First-principles data

Within DFT-PBEsol, NbCr2ZrP4 [Pm] (at 6 GPa) is found to have a density of states N(E) averaged over approximately E_F ± 0.2 eV of 0.525 states/eV per atom, a spin polarization around the Fermi energy of 10.72 % and a maximum spin magnetic moment on a single atom of 2.465 Bohr magnetons.
Within DFT (r2SCAN), Ag1 Co1 [#166] (+2.25% strain applied along the [0001] axis) is found to have a density of states N(E) averaged over approximately E_F ± 0.2 eV of 0.495 states/eV per atom, a Fermi-surface average of v_F of 5.720 10⁵ m/s, a spin polarization around the Fermi energy of -49.76 % and a maximum spin magnetic moment on a single atom of 2.032 Bohr magnetons.
Within DFT (LDA), S2 Zr1 [#225] is found to have a density of states N(E) averaged over approximately E_F ± 0.2 eV of 0.216 states/eV per atom and a Fermi-surface average of v_F of 3.110 10⁵ m/s.
Within PBEsol+D3(BJ), α-AuO2F6 (-3% strain applied along the [100] axis) (remark: doubtful: the average over energy may be far from the value at the Fermi level itself, and can even change the other way) is found to have a density of states N(E) averaged over approximately E_F ± 0.2 eV of 0.895 states/eV per atom.
A freestanding sheet of Mo1 O6 Re1 was studied in DFT (r2SCAN), where its density of states N(E) averaged over approximately E_F ± 0.2 eV equals 0.171 states/eV per atom.
Within DFT-PBEsol, WC-type MoN [#187] is found to have a density of states N(E) averaged over approximately E_F ± 0.2 eV of 0.529 states/eV per atom and a Fermi-surface average of v_F of 6.443 10⁵ m/s.
Within DFT (LDA), RuCo2Cu [Cm] (-1.5% biaxial strain in the (100) plane) is found to have a density of states N(E) averaged over approximately E_F ± 0.2 eV of 1.426 states/eV per atom, a Fermi-surface average of v_F of 2.206 10⁵ m/s, a spin polarization around the Fermi energy of -18.51 % and a maximum spin magnetic moment on a single atom of 1.375 Bohr magnetons.
Within DFT-PBE, La1 Ni1 Zn2 [#65] (+3.6% strain applied along the [010] axis) is found to have a density of states N(E) averaged over approximately E_F ± 0.2 eV of 0.616 states/eV per atom.
Co1 Ru7 [#47] was studied in DFT-PBE, where its density of states N(E) averaged over approximately E_F ± 0.2 eV equals 1.212 states/eV per atom, its spin polarization around the Fermi energy equals -5.62 % and its maximum spin magnetic moment on a single atom equals 0.974 Bohr magnetons.
Within DFT-PBEsol, Nb1 O2 [#141] is found to have a density of states N(E) averaged over approximately E_F ± 0.2 eV of 0.254 states/eV per atom and a ΔE relative to the rutile structure of 5.29 meV per atom.
Within DFT-PBE, Mo1 N2 Ti1 [#194] (under biaxial strain of -1% in the (0001) plane) is found to have a density of states N(E) averaged over approximately E_F ± 0.2 eV of 0.593 states/eV per atom, a total energy per atom referenced to zero strain of 4.109 meV per atom and an average in-plane stress (tensile positive) of -6.788 GPa.
Within DFT (LDA), C3 Ge1 Si4 [#156] is found to have a density of states N(E) averaged over approximately E_F ± 0.2 eV of 0.221 states/eV per atom.